Calculated properties

According to r²SCAN, Au2 Mg2 Sn1 [P4/mbm] has a states at Fermi level with spin-orbit coupling of 0.28 per eV per atom.
According to r2SCAN+rVV10, Ta1 Te3 V1 [C2/m] has a states at Fermi level with spin-orbit coupling of 0.16 per eV per atom.
According to r²SCAN, Pt6 Sb1 Y1 [P4/mmm] has a states at Fermi level with spin-orbit coupling of 0.33 per eV per atom.
At the r2SCAN+rVV10 level, LaSnBi3 [Pbcm] shows a states at Fermi level with spin-orbit coupling of 0.41 per eV per atom.
At the r²SCAN level, Au4 In5 Sr1 [C2/m] shows a states at Fermi level with spin-orbit coupling of 0.30 per eV per atom.
At the r²SCAN level, Ni2Cu3Au4 [C2/m] shows a states at Fermi level with spin-orbit coupling of 0.44 per eV per atom.
According to r²SCAN, Ra2NiCoS4 [P4mm] has a states at Fermi level with spin-orbit coupling of 0.29 per eV per atom.
According to r2SCAN+rVV10, As2 Si1 Te3 Y6 [C2/m] has a states at Fermi level with spin-orbit coupling of 0.33 per eV per atom.